Q: What does r2SCAN+rVV10 give for a film of Au (111) on Sr-terminated orthorhombic perovskite-type SrSnO3 (010) (remark: this method failed a lab check: a work of adhesion's change between two substrates)?
A: The ideal work of separation is 0.770 J/m2, the work of adhesion (lesser of the work of separation and twice the metal surface energy) is 0.771 J/m2 and the wetting angle θ is 112 deg.

Q: What does DFT (r2SCAN) give for the Cu host with Li solute at T = 700 K?
A: The intergranular segregation free energy is -0.241 eV, the minimum segregation energy is -0.238 eV and the volume increase per atom of solute in solid solution is 0.374 Å3.

Task: estimate the r2SCAN+rVV10 result for P63/mcm Hf5Ge3(10-10) on Pbam Ca2SnO4(010) (remark: this method failed a lab check: work of separation).
Answer: ideal work of separation 4.01 J/m2

Q: What does r2SCAN+rVV10 with HSE06 band edges give for Fm-3m Al(111) on I-42d SiO2(110) (remark: this method failed a lab check: a barrier's change between two metals on one substrate)?
A: The electron injection barrier is 3.38 eV and the hole injection barrier is 4.45 eV.
Experiment gives Al on SiO2 (amorphous) a Schottky barrier for electrons of 3.15 eV (film, thermally grown oxide, internal photoemission).

Task: estimate the r2SCAN+rVV10 with HSE06 band edges result for a Nd2O3 (01-11)/MoSe2 (0001) heterostructure, fit 2 (remark: 4f levels left out).
Answer: hole barrier from Nd2O3 into MoSe2 -1.12 eV and electron barrier from MoSe2 into Nd2O3 2.76 eV

Q: What does r2SCAN+rVV10 with HSE06 band edges give for a HfS2 (0001)/La2SiO5 (10-1) heterostructure?
A: The hole barrier from HfS2 into La2SiO5 is 0.0590 eV and the electron barrier from La2SiO5 into HfS2 is -4.34 eV.

Task: estimate the r2SCAN+rVV10 result for ScOBr on MoO3.
Answer: interfacial binding energy (Eb) 7.25 meV Å⁻², interfacial distance 3.02 angstrom and interface dipole (ID) -0.00177 eV

Task: estimate the r2SCAN+rVV10 result for a monoclinic BiVO4 (11-1)/ZnO (10-10) stack.
Answer: ideal work of separation 0.913 J/m2, minimum interfacial distance 1.99 angstrom and dipole-induced potential shift at the interface -0.546 eV

Task: estimate the r2SCAN+rVV10 result for a ZrSiSe (001)/bcc W (100) stack.
Answer: ideal work of separation 2.21 J/m2, minimum interfacial distance 2.45 angstrom and Φ(ZrSiSe) − Φ(W) 0.516 eV

Task: estimate the DFT (r2SCAN) result for the Cu host with Ag solute at T = 600 K.
Answer: intergranular segregation free energy -0.368 eV, minimum segregation energy -0.613 eV and volume increase per atom of solute in solid solution 6.21 Å3

Task: estimate the DFT (r2SCAN) result for Y5Al2Bi2 in Cmce.
Answer: work of adhesion at the interface with Mg(0001) calculated with the r2SCAN functional 0.70 J/m2, r²SCAN-calculated excess energy per unit area of the interface with Mg(0001) 0.54 J/m2 and r2SCAN wetting ratio with Mg(0001) 0.572

Task: estimate the r2SCAN+rVV10 result for a K2O (110)/MgWO4 (010) stack.
Answer: ideal work of separation 0.869 J/m2, minimum interfacial distance 1.97 angstrom and dipole-induced potential shift at the interface -1.95 eV

Task: estimate the r2SCAN+rVV10 with HSE06 band edges result for a film of Cu (001) on cubic perovskite-type KMgF3 (110).
Answer: electron injection barrier 3.19 eV

Q: What does r2SCAN with HSE06 band edges give for In on InP(110) (remark: this method failed a lab check: a barrier's change between two contacts on one III–V crystal; this method failed a lab check: a barrier's change between two nitrides or other such compounds on Si or Ge)?
A: The electron injection barrier is 0.452 eV and the hole injection barrier is 0.884 eV.
Experiment gives In on InP a Schottky barrier for electrons of 0.3 eV (n-type, approximate typical value).

Task: estimate the r2SCAN+rVV10 result for an InGaSb2 (001) [zincblende (100)]/As2Te3 (201) stack.
Answer: ideal work of separation 0.395 J/m2, minimum interfacial distance 2.70 angstrom and dipole-induced potential shift at the interface -0.196 eV

Task: estimate the r2SCAN+rVV10 result for a CdZnTe2 (112) [zincblende (110)]/Tm2O2S (0001) stack.
Answer: ideal work of separation 0.337 J/m2, minimum interfacial distance 2.06 angstrom and dipole-induced potential shift at the interface 0.529 eV